{"formula": "In2GaSe3", "sg": "C2/m", "xc": "DFT (PBE)", "mh* (harmonic average over directions) [m0]": 0.247}
{"formula": "TiSiTe", "case": "sheet", "xc": "DFT (r2SCAN)", "E_vac − EF [eV]": 4.88}
{"formula": "InGaSe2", "case": "2D slab, +1% uniaxial strain along a shortest lattice vector", "xc": "HSE06@PBE", "calculated lowest direct bandgap [eV]": 2.456}
{"formula": "CrZnSSe", "sg": "Cm, no. 8", "xc": "DFT (PBE)", "remark": "not the ground state", "D(E) averaged from about 0.4 eV below to about 0.4 eV above EF [states/eV per atom]": 0.533, "maximum site-projected spin moment [Bohr magnetons]": 3.144}